We ran HSE06 on nitrogen vacancy near the Si3N4/GaN(1-100) interface (0.5 angstroms inside the GaN from interface 2, at a site with 3 Ga and 1 Si bonds) (remark: one site in one model; this method missed its lab check) and found that its isotropic Ga-69 hyperfine coupling of the atom with the most spin (charge state -2) is 2527.2 MHz.
When the nitrogen-vacancy–hydrogen complex near the interface of Al2O3-capped Al0.25Ga0.75N(0001) (1.5 Å deep in Al0.25Ga0.75N, interface 1, Ga-face (0001) Al0.25Ga0.75N/Al2O3) is calculated with HSE06 (remark: one site in one model; its depth differs with its charge; this method missed its lab check), the isotropic Ga-69 hyperfine coupling of the atom with the most spin (charge state -1) is 2324.1 MHz.
We ran HSE06 on an oxygen vacancy close to the interface between amorphous Al2O3 and (-201) β-Ga2O3 (site 3.3 Å inside β-Ga2O3, measured from interface 1, coordinated by 3 Ga) (remark: one site in one model; this method missed its lab check) and found that its isotropic Ga-69 hyperfine coupling of the atom with the most spin (charge state +1) is 2376.5 MHz.
We ran HSE06 on V_P close to the coherent In0.5Ga0.5P/GaAs(001) heterointerface, In0.5Ga0.5P strained to GaAs (0.7 angstroms inside the In0.5Ga0.5P from interface 1, at a site with 3 Ga and 1 In bonds) (remark: one site in one model; this method missed its lab check) and found that its isotropic Ga-69 hyperfine coupling of the atom with the most spin (charge state 0) is 1374.8 MHz.
When the nitrogen-vacancy–hydrogen complex near the interface of Al2O3-capped GaN(0001) (6.2 Å deep in GaN, interface 2, N-face (000-1) GaN/Al2O3) is calculated with HSE06 (remark: one site in one model; this method missed its lab check), the isotropic Ga-69 hyperfine coupling of the atom with the most spin (charge state +1) is 771.8 MHz.
When Ga-on-As defect near the interface of Al2O3 on an As-terminated GaAs(001) substrate (6.5 Å into the GaAs from interface 2, the lower As-terminated (001) face of GaAs against Al2O3, at a site bonded to 4 Ga) is calculated with HSE06 (remark: one site in one model; this method missed its lab check), the isotropic Ga-69 hyperfine coupling of the atom with the most spin (charge state +1) is -73.6 MHz.